Crystal	Symmetry	Case	Functional	Remark	Result
TaTiSi₄	F222	neutral titanium vacancy defect, 48-atom supercell, elemental reference states	PBEsol	-	defect formation enthalpy ΔHf 4.0 eV
epsilon-SnCu₃	Pmmn	(100) slab, slab thickness = 8.5 Å	PBEsol	-	near-Fermi-level density of states (DOS, window half-width ≈ 0.2 eV) 0.269 states/eV per atom
AlScO₃	C2/m	(100) slab, slab thickness = 18.5 Å	LDA	-	calculated minimum vertical band gap 4.266 eV
ScIn2AlN4	Cmmm	-	revPBE	doubtful: it includes the strain energy of another functional's geometry	formation enthalpy -0.3 eV per atom